| compound | space group | system | method | density of states within about 0.4 eV of the Fermi energy [states/eV per atom] |
|---|---|---|---|---|
| Sr3Ag11 | C2/m | Ca substituting for Sr (16-fold site), 1 in 6 | rMS-RPBEl | 0.336 |